Calculations on Sc on Si's site next to vanadium (V, which isn't a vacancy) on Si's site in 4H-SiC [P63mc] (4H polytype, charge 0, on the Si site with 4 C at 1.88 to 1.89 Å and the Si site with 4 C at 1.89 to 1.90 Å, atom: V with 4 C at 1.83 to 1.96 Å, part of the defect) with r2SCAN meta-GGA yield a Bader charge of V (ground state) of 1.58 e.
Calculations on an excess chlorine atom in a-Ru37Ta37N26 (in one cell, at the most stable site, with nearby atoms N 2.64, Ta 2.64, Ta 2.66, Ta 2.69, N 2.77, Ta 2.82, N 2.88, N 2.89, N 2.90, Ta 2.92, Ta 3.36 Å away, without zero-point energy) with PBEsol on rescaled r2SCAN geometries (remark: not checked against measurements; a learned potential made the glass) yield a solution energy at the most stable site (per atom, from Cl2 gas) of -1.51 eV.
Calculations on P on Zn's site in ZnTe [F-43m] (charge +1, no free-carrier scattering) with r2SCAN + T-matrix and Boltzmann transport (remark: this method missed its lab check on dopants that give free carriers; the defect's scattering is probably a little low) yield a threshold defect concentration (lowering the lattice thermal conductivity at 300 K by 10%) of 2.1e+18 cm⁻³ and a threshold defect concentration (lowering the lattice thermal conductivity at 300 K by 50%) of 5.3e+19 cm⁻³.
With LAK on r2SCAN geometries, we obtain for an O atom (bonded to 2 In and 2 Zn; 2.66 Å from the defect) at interstitial H (charge -1; as H on metal; nearest metals Zn at 1.7 Å, Zn at 1.9 Å, In at 2.3 Å, Ga at 2.4 Å and Zn at 3.1 Å) in amorphous In-Ga-Zn oxide (In:Ga:Zn = 5:1:3) (remark: such values missed their lab check; a learned potential made the glass; usually not the lowest form at this charge) a quadrupole coupling C_Q of ¹⁷O of 2.56 MHz.
Calculations on a vacancy on the O sublattice complexed with substitutional Sc on the Zr site in monoclinic zirconium oxide [P21/c] (charge 0, spin 1/2, on the O site with 3 Zr at a mean 2.09 Å, about C1 symmetry, nucleus: Zr with 6 O at 2.04 to 2.26 Å, 3.45 Å from the atom with the most spin) with PBEsol on HSE06 geometries (remark: not checked against measurements) yield a quadrupole coupling eQVzz/h of ⁹¹Zr of -42.8 MHz.
Calculations on NH3 adsorbed on Rh(111) precovered with 3.0 PF3 per nm² (1.01 nm² cell) with rev-vdW-DF2 (remark: this method missed its lab check on clean surfaces) yield an adsorption energy (negative if bound) of -1.27 eV and a change in adsorption energy from the clean surface (positive if weaker) of -0.14 eV.
Calculations on gaseous MgCp(SiMe3) (name: (cyclopentadienyl)(trimethylsilyl)magnesium) with G0W0@ωB97X-D3(BJ)//ωB97X-D3(BJ) yield a binding energy of occupied level 1 (counted from the highest, with levels of like energy grouped) of 8.1 eV.
With r2SCAN molecular dynamics, we obtain for the recoil ejection of HfCl3 from the surface of surface-chlorinated monoclinic HfO2(-111), Cl coverage 2.3 terminal + 6.9 bridging per nm² (kick along the outward normal to the entire HfCl3 group with the ligands it shares with neighbours, 4 Hf–O and 5 Cl–Hf surface bonds, Hf 2.16 Å beneath the top atom, cell area 1.31 nm², 0 K) (remark: not checked against measurements; may be off, as the trajectory didn't conserve energy well) an outward kinetic energy left to the HfCl3 once it has escaped (estimated after a recoil of 17.21 eV) of 0.70 eV.
Calculations on an added Al atom in a-Al2SiO5 (defect charge 0, ensemble average over cells) with r2SCAN meta-GGA (remark: a learned potential made the glass; charge or spin leaves the guest in some cells) yield a Bader charge of Al (at the start of migration) of 2.35 e and a strain energy of the glass (at the start of migration) of 10.31 eV.
With optB88-vdW//rev-vdW-DF2, we obtain for the reaction NH* + O* → OH* + N* on Si/Ti-terminated C54-TiSi2(131) (axes a < b < c) (remark: the same calculation in rev-vdW-DF2 missed its lab check) an activation barrier from the separately adsorbed reactants of 2.00 eV.
With PBEsol on HSE06 geometries, we obtain for substitutional Al on the Si site complexed with substitutional Al on the Si site in zirconium orthosilicate (ZrSiO4) [I41/amd] (charge -1, spin 1/2, about Cs symmetry, nucleus: Al with 4 O at 1.70 to 1.81 Å, part of the defect, 1.81 Å from the atom with the most spin) (remark: this charge is never the stable one; the isotropic part lacks core polarization) an isotropic ²⁷Al hyperfine coupling a of -17.1 MHz and an axial ²⁷Al hyperfine coupling b (A∥ = a + 2b) of 0.75 MHz.
Calculations on an ordered monolayer of the carboxylic acid C5H10O2 (R-COOH → RCOO* + ½ H2, R = butyl) on bare ZrN(100) surface (areal density 3.18 nm⁻², 1-molecule supercell) with BEEF-vdW on rev-vdW-DF2 geometries (remark: not checked against measurements) yield a reaction energy per molecule (from the uncoated surface and the gas, negative if favourable) of -2.97 eV and a work function of the uncoated surface of 2.70 eV.
With rev-vdW-DF2//r2SCAN+rVV10, we obtain for the reaction Hf* + 4 F* + H2O(g) → Hf vacancy + HfF3(OH)(g) + HF(g) at a top Hf atom (originally bonded to 6 F) on HfF4 (100) surface (surface unit cell of 1.52 nm²) (remark: r2SCAN+rVV10 missed its lab check on which materials etch) an overall reaction energy per atom removed of 3.17 eV.
Calculations on a regular Si-Si bond with added O near the interface of Si4O5N2 on Si(001) (0.1 Å into the amorphous Si4O5N2 from interface 2) with HSE06 hybrid DFT (remark: one site in one model; the defect moves or rebonds away from this site) yield a net spin moment (charge state 0) of 0.00 μB, a length of the O atom's shortest bond, to Si (charge state 0) of 1.623 Å and an intrinsic atomic orbital (IAO) charge of the O atom (charge state 0) of -0.93 e.
Calculations on a vacancy on the N sublattice complexed with substitutional Ca on the Al site in aluminum nitride (AlN) (total magnetic moment 1 μB for q = -1 and 0 μB for q = -2) with r2SCAN meta-GGA (remark: a lower electronic state was found; such energies were too low in their lab check) yield a vertical photoionization energy (electron release from charge -2) of 0.93 eV and a vertical emission energy if radiative (hole capture at charge -2) of 3.98 eV.
Calculations on the reaction Si-O + HBr → Si-Br + H-O of one molecule with one Si-O bond in fluorosilicate glass (SiOF) with 7% F (modelled as Si36F8O68) (at one 1.63 Å bond picked for a low product, with the attacked Si bonded to 4 O, and the leaving O to 2 Si at an angle of 128° to the bond, before the molecule comes) with r2SCAN+rVV10 (remark: the glass is a bond-switching model) yield a Bader charge of the attacked Si of 3.27 e and a Bader charge of the leaving O of -1.63 e.
With DFT (PBEsol), we obtain for Pca2₁ ZrO2 with Mg on 6.25% and Nb on 12.5% of the cation sites (zero stress, single Zr26Nb4Mg2O64 SQS, lowest-energy unconstrained switching path found, 32 f.u. reversed) (remark: not checked against measurements) a switching barrier of 28.0 meV per formula unit.
Calculations on a Ge dangling bond (backed by two Si and one Ge) with Sb in place of the Ge near the interface of SiO2 on relaxed Si0.5Ge0.5(001) (z = 0.9 Å into Si0.5Ge0.5, with z = 0 at interface 1) with HSE06 hybrid DFT (remark: one site in one model; one charge is only metastable; this method missed its lab check) yield a transition level above valence band of Si0.5Ge0.5 (+1/0) of -1.46 eV.
With HSE06 hybrid DFT, we obtain for substitutional Zn on the Ga site complexed with substitutional N on the O site in beta-gallia (charge +2, spin 1, on the Ga site with 4 O at a mean 1.84 Å and the O site with 3 Ga at a mean 1.91 Å, about C1 symmetry, nucleus: Ga with 5 O at 1.89 to 2.05 Å, 3.05 Å from the atom with the most spin) (remark: the ground state is unsure; the isotropic part lacks core polarization) a principal ⁶⁹Ga hyperfine value (smallest in size) of 5.66 MHz, a principal ⁶⁹Ga hyperfine value (middle in size) of 5.79 MHz and a principal ⁶⁹Ga hyperfine value (largest in size) of 11.2 MHz.
Calculations on a free-standing (001) film of 6 cation layers cut from α-PbO2-type (Pbcn) SnO2 (indexed on a 4.7 × 5.7 × 5.2 Å cell, 2×1 cell, with 3 HF taken up on each face per 54 Å² cell) with r2SCAN+rVV10 (remark: not checked against measurements) yield a mean bond length in cation layer 1 (counted from the surface, mean of both faces) of 2.043 Å, a mean bond length in cation layer 2 (counted from the surface, mean of both faces) of 2.060 Å and a mean bond length in cation layer 3 (counted from the surface, mean of both faces) of 2.064 Å.
With r2SCAN meta-GGA, we obtain for Cl at the coincidence interface between Ru(0001) and β-Si3N4(0001) (most stable interstitial configuration, interfacial area of 1.58 nm² per solute, 25:3 surface-cell matching, rotated 30°, strains of 2.6% and 2.6% applied to Si3N4) (remark: not checked against measurements; an idealized interface, with no sites tried inside the Si3N4) a segregation energy from a substitutional site in bulk Ru (negative if bound) of -3.33 eV.
With r2SCAN ΔSCF on r2SCAN+rVV10 geometries, we obtain for an F atom (in F5W; bonded to W; accepting 2 H bonds from O; one of 5 alike) of reacted WF6 (split into F5OW (with O from the slab, with no bond to the surface) and F (on Mg)) on hydroxylated (111)-oriented MgO slab with 13.1 bridged OH groups per nm² (coverage = 1.09/nm2) (remark: not checked against measurements; other products may be lower) a core-level F 1s binding-energy shift (relative to F bonded to W in gaseous WF6) of -5.46 eV, an initial-state part of the F 1s shift (relative to F bonded to W in gaseous WF6) of -4.58 eV and a final-state (screening) part of the F 1s shift (relative to F bonded to W in gaseous WF6) of -0.88 eV.
Calculations on [TaO(C2O4)(OH)3]2− in water (octahedral, singlet, ligand bound by 2 carboxyl O; ligand, in any protonation state: oxalate) with B3LYP-D4/C-PCM with 12 explicit outer waters yield a mean bond length from Ta to the ligand's carboxyl O of 2.222 Å, a mean bond length from Ta to oxo of 1.805 Å, a mean bond length from Ta to hydroxide of 1.991 Å, a number of hydrogen bonds donated to the outer waters of 3 and a number of hydrogen bonds accepted from the outer waters of 9.
Calculations on Ir on N's site in NbN [P-6m2] with r2SCAN meta-GGA (remark: not checked against measurements) yield a solution energy (against bulk Ir and N2) of 9.58 eV.